- MoFe₄Au [F-43m], +2% biaxial strain in the (001) plane, other dimensions held: r2SCAN meta-GGA (remark: doubtful) electronic DOS in a window of about ±0.2 eV centered on the Fermi energy 0.749 states/eV per atom, near-EF spin polarization -30.77 %, highest spin moment of any atom 2.652 μ_B, E(ε) − E(0) 10.97 meV atom⁻¹, average of the two in-plane principal stresses (tension taken as positive) 6.650 GPa
- NbSi₂O₆ [P-31m], +1.5% uniaxial strain along [0001], other dimensions held: r2SCAN meta-GGA electronic DOS in a window of about ±0.2 eV centered on the Fermi energy 0.661 states/eV per atom, E(ε) − E(0) 2.459 meV atom⁻¹, uniaxial stress (tension positive) 6.061 GPa
- Y₂Ir₄InGe₃ [P-4m2]: r2SCAN+SOC electronic DOS in a window of about ±0.2 eV centered on the Fermi energy 0.499 states/eV per atom
- Hf₂Zr₂CN₃ [R-3m]: DFT-LDA electronic DOS in a window of about ±0.2 eV centered on the Fermi energy 0.301 states/eV per atom
- Pd₄In₃ [I4/mmm]: SOGGA11 electronic DOS in a window of about ±0.2 eV centered on the Fermi energy 0.439 states/eV per atom
- Cs2PbSi [Cmcm]: optB88-vdW (remark: doubtful: it relaxed to a cell whose proportions differ from the given one's by over 8%) electronic DOS in a window of about ±0.2 eV centered on the Fermi energy 0.612 states/eV per atom
- WAu₄ [R-3m]: DFT-LDA electronic DOS in a window of about ±0.2 eV centered on the Fermi energy 0.515 states/eV per atom
- alpha-Ti: WC+SOC electronic DOS in a window of about ±0.2 eV centered on the Fermi energy 1.168 states/eV per atom, avg. Fermi velocity vF 2.450 10⁵ m/s